DFT results

RaAg2GeS4 in I-42m, (001) surface; r²SCAN+rVV10 (remark: may be polar); γ_surf 0.84 J/m^2
Hg5Re2O10 in P21/c; r²SCAN+rVV10 with the gap of HSE06, with independent particles; optical constant k of the film at 633 nm 0.00; thin-film refractive index (n) at λ = 633 nm 2.39